DFT results

| compound | case | method | remark | shortest bond from adsorbate O to surface Rh [Å] | largest change in O-H bond length on adsorption [Å] | largest change in O-O bond length on adsorption [Å] |
|---|---|---|---|---|---|---|
| H2O2 adsorbed on bare Rh(111) | coverage 1.01 per nm², intact | r2SCAN+rVV10 | at best metastable, as a reacted form is lower in r2SCAN+rVV10 | 2.19 | 0.022 | 0.014 |